Computed values

| compound | space group | method | calculated minimum direct band gap [eV] |
|---|---|---|---|
| K<sub>4</sub>P<sub>2</sub>O<sub>6</sub>·4H<sub>2</sub>O | Cc, no. 9 | HSE06 hybrid DFT | 6.28 |